Formula & Space group & System & Theory & Total magnetic moment per atom [Bohr magnetons per atom] \\
\hline
InFeMo & I4mm & on the lattice of MoFeAl & RPBE & 0.34 \\